| crystal | symmetry | measured | functional | result |
|---|---|---|---|---|
| tetragonal Sr-Ag-Ga compound SrAg6Ga2 | P4/mmm | - | r2SCAN+rVV10 | D_calc 8.35 g/cm^3; energy relative to competing phases 34 meV/atom; E_coh per atom 3.17 eV per atom; DOS(E_F) 0.36 per eV per atom |
| cubic zinc nitride | - | density 6.22 g/cm³ (cubic, 298 K) | r²SCAN | D_calc 6.49 g/cm^3; energy relative to competing phases -23 meV/atom; E_coh per atom 2.83 eV per atom |
| rhombohedral ZnIn2S4 (ZIS) | R3m | ZnIn2S4 ((III)a layered polytype, R3m): density 4.38 g/cm³ | r2SCAN+rVV10 | D_calc 4.42 g/cm^3; energy relative to competing phases 78 meV/atom; E_coh per atom 3.51 eV per atom |
| ScHf3N4 | Cmmm | - | r²SCAN | D_calc 11.48 g/cm^3; energy relative to competing phases 8 meV/atom; E_coh per atom 7.29 eV per atom; DOS(E_F) 0.27 per eV per atom |
| MgHfO3 | R-3 | - | r²SCAN | D_calc 7.27 g/cm^3; energy relative to competing phases 56 meV/atom; E_coh per atom 6.73 eV per atom |
| tetragonal Cu2AlBS4 | I-4 | - | r2SCAN+rVV10 | D_calc 3.81 g/cm^3; energy relative to competing phases 12 meV/atom; E_coh per atom 4.52 eV per atom |
| beta′-lithium zirconium phosphate | - | LiZr2(PO4)3 (phase not stated): density 3.16 g/cm³ (single crystal, X-ray density, X-ray diffraction) | r2SCAN+rVV10 | D_calc 3.23 g/cm^3; energy relative to competing phases -13 meV/atom; E_coh per atom 6.22 eV per atom |
| orthorhombic YBO3 (yttrium borate) | Cmcm | - | r²SCAN | D_calc 4.50 g/cm^3; energy relative to competing phases -80 meV/atom; E_coh per atom 7.11 eV per atom |
| monoclinic magnesium niobium nitride (Mg2NbN3) | C2/c | - | r²SCAN | D_calc 4.88 g/cm^3; energy relative to competing phases 17 meV/atom; E_coh per atom 5.26 eV per atom |
| NiAs-type vanadium phosphide | - | density 5 g/cm³ (X-ray) | r²SCAN | D_calc 4.85 g/cm^3; E_coh per atom 4.94 eV per atom; DOS(E_F) 0.378 per eV per atom |
| monoclinic niobium telluride (Nb2Te3) | C2/m | - | r²SCAN | D_calc 6.97 g/cm^3 |
| cubic titanium indium phosphide (TiIn31P32) | P-43m | - | r²SCAN | D_calc 4.65 g/cm^3; energy relative to competing phases 27 meV/atom; E_coh per atom 3.31 eV per atom |